{"formula": "Mo", "sg": "Im-3m", "case": "randomly placed interstitial B atoms, 12.0 per 100 lattice sites", "xc": "r2SCAN on PBEsol geometries", "N(EF) [states/(eV atom)]": 0.62}
{"formula": "interstitial O in amorphous In-Zn oxide (In:Zn = 1:1)", "case": "at a site where it rests at charge 0 as a peroxide ion, with O bonded to Zn at 2.02 Å, In at 2.24 Å, and O bonded to In at 2.19 Å, In at 2.32 Å", "xc": "DD-PBE0", "remark": "a learned potential made the glass; not checked against measurements, and a related check on crystals missed; one site in one model; includes a lasting rearrangement of the glass", "charge-state transition level (0/-2) under the CBM [eV]": 0.67, "charge-state transition level (0/-2) referenced to the VBM [eV]": 1.88}
{"formula": "unpassivated, adsorbate-free Si(001) surface, 2×1", "case": "reaction SnH4(g) → SnH3* + H* (dissociative adsorption) at neighbouring atoms of two dimers in one row (bare Si and bare Si), 2.36 nm² cell", "xc": "rev-vdW-DF2//r2SCAN+rVV10", "remark": "not checked against measurements", "reactant adsorption energy (negative if bound) [eV]": -0.62}
{"formula": "amorphous SiO2 with 4.1 OH per nm², carrying the product of O-H* + Mo(PhEt)2 → O-Mo(PhEt)(PhEt·H)*", "case": "reaction Mo(PhEt)(PhEt·H)* + H2 → Mo(PhEt·H)(H2)* + PhEt (with the co-reactant's H-H bond parted), 1.45 nm² cell", "xc": "r2SCAN+rVV10", "remark": "one patch of a glass that a learned potential made; the precursor's own reaction is doubtful; the slab has a lower form", "dTS(Mo–H) of the bond formed in the reaction [angstrom]": 2.25, "Mo-C interatomic distance at the TS geometry (min. of 6 bonds broken in the reaction) [angstrom]": 2.29, "longest molybdenum–carbon distance in the transition state among the 6 such bonds broken in the reaction [angstrom]": 3.08, "lower bound on the imaginary frequency of the transition state [cm⁻¹]": 228}
{"formula": "short-circuited Pd(001)/KNbO3(001)/Pd(001) capacitor with a tetragonal P4mm film", "case": "16 cation planes thick, ending in NbO2 below and KO above, fcc Pd strained to fit the film, abrupt single-domain model, polarized toward the top interface, reached by spontaneous reversal from the opposite polarity", "xc": "r2SCAN+rVV10", "remark": "not checked against measurements; carriers spilled into the film in r2SCAN+rVV10, so barriers and fields reflect a pinned band edge, not the interface", "Pz(E = 0) of the mid-film structure [μC cm⁻²]": 40.8, "electric flux density D at mid-thickness of the film [μC cm⁻²]": 41.5}
{"formula": "H-terminated Ge(001)-(2×1) except at the reaction site", "case": "reaction Ge2H6(g) → GeH3* + GeH3* (dissociative adsorption) at the two atoms of one dimer (bare Ge and bare Ge), 2.56 nm² cell", "xc": "transition-state theory on rev-vdW-DF2//r2SCAN+rVV10", "remark": "r2SCAN+rVV10 missed its lab check on barriers", "log₁₀ of the rate of crossing the barrier from the gas, per free site, in s⁻¹, at p = 1 Torr and T = 300 °C": -2.3, "log₁₀ of the rate of crossing the barrier from the gas, per free site, in s⁻¹, at p = 1 Torr and T = 400 °C": -1.7, "log₁₀ of the rate of crossing the barrier from the gas, per free site, in s⁻¹, at p = 1 Torr and T = 500 °C": -1.2, "log10(k/s⁻¹) from the adsorbed state at 300 °C": 4.9, "log10(k/s⁻¹) from the adsorbed state at 400 °C": 6.1, "log10(k/s⁻¹) from the adsorbed state at 500 °C": 6.9}
{"formula": "polar orthorhombic (Pca21) ZrO2 with Ba on 3.12% of the cation sites and compensating vacancies on 1.56% of the O sites", "case": "(111) film at +2% biaxial strain, one quasi-random Zr31BaO63 cell, uniform polarization reversal with the polar and spacer layers swapping roles", "xc": "LDA", "remark": "not checked against measurements", "barrier height for polarization switching [meV per formula unit]": 36.6, "reaction energy of polarization switching, E_final − E_initial, without dopant rearrangement [meV per formula unit]": 17.9, "spontaneous polarization Ps (half the switched charge along c) [μC cm⁻²]": 47.4}
{"formula": "HfZrO4", "sg": "Pc", "case": "F on O's site, polar orthorhombic phase, Hf and Zr in alternate (001) planes, charge -1, on the O site with 2 Zr at 2.03 to 2.16 Å and 1 Hf at 2.13 Å", "xc": "r²SCAN", "Bader charge on a single O atom at 2.7 Å from the defect centre [e]": -1.32, "average Bader charge of 2 O atoms 2.8 Å from the defect center [e]": -1.33, "Bader charge on a single O atom at 2.9 Å from the defect centre [e]": -1.31, "Bader charge on a single O atom at 3.0 Å from the defect centre [e]": -1.34, "Bader charge on a single O atom at 3.1 Å from the defect centre [e]": -1.35, "Bader charge on a single O atom at 3.2 Å from the defect centre [e]": -1.31}
{"formula": "amorphous In-Ga-Zn oxide (In:Ga:Zn = 4:1:1)", "case": "O atom (neighbours In at 2.12 Å (which has 5 O), In at 2.15 Å (5 O), In at 2.17 Å (5 O), In at 2.20 Å (5 O)), defect-free, quenched sample 1, 1 eV broadening, energy scale calibrated to ZnO's measured peak", "xc": "r2SCAN with a full core hole", "remark": "not checked against measurements; a learned potential made the glass", "σ_peak (O K-edge absorption, 1st of 3 peaks) [Mb]": 1.14, "peak absorption cross section at the oxygen K edge (2nd peak out of 3) [Mb]": 0.85, "O K-edge XAS peak height (absolute cross section, 3rd of 3 peaks) [Mb]": 0.34}
{"formula": "short-circuited Au(111)/Hf0.5Zr0.5O2(111)/Au(111) capacitor with the film in the ferroelectric Pca2_1 phase", "case": "6 cation planes thick, ordered alloy, fcc Au strained to fit the film, abrupt single-domain model, polarization counted from cubic fluorite, at the interface that the polarization points away from", "xc": "r2SCAN+rVV10", "remark": "not checked against measurements; the electrode is strained by up to 7.2%; an electrode reconstructed", "N_contacts/A for O(film)–Au(electrode) [per nm²]": 4.4, "length of the shortest contact between oxygen in the film and gold in the electrode [angstrom]": 2.20, "mean separation of film O and electrode Au atoms in contact across the interface [angstrom]": 2.24, "N_contacts/A for Zr(film)–Au(electrode) [per nm²]": 6.6, "length of the shortest contact between zirconium in the film and gold in the electrode [angstrom]": 3.10, "mean separation of film Zr and electrode Au atoms in contact across the interface [angstrom]": 3.27}
{"formula": "amorphous indium gallium zinc oxide with an atomic ratio of In:Ga:Zn = 5:1:3", "case": "O atom (bonded to 3 In and 1 Zn; to 2 In and 1 Zn without the defect; 3.39 Å from the defect) at interstitial H (charge -1; as a hydroxyl; nearest metals Ga at 2.4 Å, Ga at 2.6 Å, Zn at 2.6 Å, In at 2.7 Å and In at 2.8 Å)", "xc": "HSE06 on r2SCAN geometries", "remark": "such values missed their lab check; a learned potential made the glass; it may ionize in a larger cell; metals trap two of the electrons, and in HSE06 such forms are almost never as stable as charge +1; includes a lasting rearrangement of the glass", "oxygen-17 quadrupolar coupling C_Q [MHz]": -2.61}
{"formula": "gas-phase silylation Ru(C2H5)Cp(CO)2 + Si2H6 → Ru(SiH3)Cp(CO)2 + SiH3CH2CH3", "xc": "PBE0-D3(BJ)//ωB97X-D3(BJ)", "remark": "not checked against measurements", "ΔH of reaction at 298 K [kJ mol⁻¹]": -116.8}
{"formula": "low-density a-InGaZnO4 (ρ = 4.75 g/cm³)", "case": "Zn atom (bonded to 4 O; 3.24 Å from the defect) at interstitial H (charge -1; as H on metal; nearest metals In at 1.7 Å, Zn at 3.2 Å, Ga at 3.4 Å, Ga at 3.7 Å and Zn at 3.8 Å)", "xc": "LAK on r2SCAN geometries", "remark": "such values missed their lab check; a learned potential made the glass; usually not the lowest form at this charge", "C_Q (e²qQ/h) of ⁶⁷Zn [MHz]": 31.9}
{"formula": "polar orthorhombic (Pca21) HfO2 with Sr on 6.25% of the cation sites and compensating vacancies on 3.12% of the O sites", "case": "stress-free, one quasi-random Hf30Sr2O62 cell, uniform polarization reversal with the polar and spacer layers swapping roles", "xc": "PBEsol", "remark": "not checked against measurements", "barrier height for polarization switching [meV per formula unit]": 64.0, "reaction energy of polarization switching, E_final − E_initial, without dopant rearrangement [meV per formula unit]": 53.4, "spontaneous polarization Ps (half the switched charge along c) [μC cm⁻²]": 43.6}
{"formula": "S + Lu system (two neutral atoms in free space)", "case": "lowest electronic state found, head-on collision, by centre-of-mass energy", "xc": "scalar-relativistic LDA", "remark": "not checked against measurements", "internuclear separation at closest approach for E = 1 eV [angstrom]": 1.666, "internuclear separation at closest approach for E = 3 eV [angstrom]": 1.618, "internuclear separation at closest approach for E = 10 eV [angstrom]": 1.493, "internuclear separation at closest approach for E = 30 eV [angstrom]": 1.295, "internuclear separation at closest approach for E = 100 eV [angstrom]": 1.035, "internuclear separation at closest approach for E = 300 eV [angstrom]": 0.804}
{"formula": "GaAs(110)-supported Mo_2 cluster (bare support)", "case": "lowest form found, including any reaction with the surface", "xc": "r2SCAN+rVV10", "remark": "this method missed its lab check; it reacts with the surface, and a lower structure may well be missing", "cluster binding energy per atom vs. separated adatoms on the surface (positive = bound) [eV]": 0.54, "energy per atom above the bulk-metal reference [eV]": 2.56, "binding energy per atom relative to free atoms (positive = bound) [eV]": 3.43}
{"formula": "NiSi", "sg": "Pnma", "case": "cleavage fracture on (100) planes, MnP-type structure, axes b < a < c, cut between atomic planes 0.87 Å apart, with Ni outermost on one side and Si on the other, reconstructed in a cell of 5.56 × 6.69 Å", "xc": "PBEsol on rescaled r2SCAN geometries", "remark": "not checked against measurements; may be of another magnetic state", "relaxed W_sep (two-surface total, lowest-energy r2SCAN geometry found) [J/m2]": 4.42}
{"formula": "Ba2Pd", "sg": "Pnma", "case": "r2SCAN structure, axes b < a < c", "xc": "r2SCAN + Boltzmann transport with a constant relaxation time", "remark": "this method missed its lab check on Hall coefficients for a constant mean free path; so anisotropic that a polycrystal's value can lie far from the mean", "normal Hall coefficient at 295 K (low field along a, negative for n-type conduction) [×10⁻¹⁰ m³/C]": 27.1, "ordinary Hall coefficient R0 at 295 K in a weak field parallel to b (negative for electron-like carriers) [×10⁻¹⁰ m³/C]": 9.65, "low-field ordinary Hall coefficient RH at 295 K for B ∥ c [×10⁻¹⁰ m³/C]": 7.93, "ordinary ⟨RH⟩ (295 K, B → 0, orientation average) [×10⁻¹⁰ m³/C]": 14.9}
{"formula": "intermediate in the aqueous oxidation of the Si-H bond of SiH(SiH3)2-H (a cluster model of silicon) by H2O2 with NH3", "case": "3 further explicit waters, etchant at 1 mol/L, its parts already together, multistep oxidation; at this point: adduct", "xc": "B3LYP-D4/C-PCM", "Si–H distance to the leaving group [angstrom]": 1.494, "silicon–oxygen distance in the new bond [angstrom]": 1.975, "∠(new bond, bond to LG) [°]": 88}
{"formula": "gas-phase reaction Hf(CH3O)3Cp + Si(OH)(NH2)3 → Hf(OSi(NH2)3)(CH3O)3 + CpH", "case": "second reactant: a molecular model of a silanol on nitride; surface modeled: silicon nitride", "xc": "ωB97X-D3(BJ)", "remark": "the new group bends back onto the metal, which a surface may not allow", "ΔrS(298 K, 1 bar) [J/(mol K)]": -15.7, "ZPE correction to ΔH_rxn [kJ mol⁻¹]": -0.8}
{"formula": "r-TiAl2", "case": "r2SCAN structure", "xc": "r2SCAN + Boltzmann transport with a constant relaxation time", "remark": "this method missed its lab check on Hall coefficients for a constant mean free path; so anisotropic that a polycrystal's value can lie far from the mean", "normal Hall coefficient at 295 K (low field along a, negative for n-type conduction) [×10⁻¹⁰ m³/C]": -0.323, "low-field ordinary Hall coefficient RH at 295 K for B ∥ c [×10⁻¹⁰ m³/C]": -5.66, "ordinary ⟨RH⟩ (295 K, B → 0, orientation average) [×10⁻¹⁰ m³/C]": -2.10}
{"formula": "Ru + W system (two neutral atoms in free space)", "case": "lowest electronic state found, spin-unrestricted", "xc": "scalar-relativistic PBE0", "remark": "unlike r2SCAN's", "net number of unpaired electrons at 0.6 Å": 2}
{"formula": "MoP", "sg": "P-6m2", "case": "WC-type structure, in tension along [2-1-10], other stresses relaxed", "xc": "r²SCAN", "energy relative to the unstrained structure at 1% tensile strain [meV atom⁻¹]": 1.3, "energy relative to the unstrained structure at 2.5% tensile strain [meV atom⁻¹]": 8.1, "energy relative to the unstrained structure at 5% tensile strain [meV atom⁻¹]": 30.2, "energy relative to the unstrained structure at 7.5% tensile strain [meV atom⁻¹]": 63.8, "energy relative to the unstrained structure at 10% tensile strain [meV atom⁻¹]": 106.2, "energy relative to the unstrained structure at 12.5% tensile strain [meV atom⁻¹]": 155.0}
{"formula": "monoclinic ZrO2", "sg": "P21/c", "case": "Cr on Zr's site, net spin 3 μB at charge -1 and 4 μB at charge -2", "xc": "r²SCAN", "remark": "one vibration describes it poorly; from an extrapolated curve; such barriers missed their lab check, and real ones can be far lower", "Eb,n (classical, CC diagram, q = -1 before capture) [eV]": 0.24}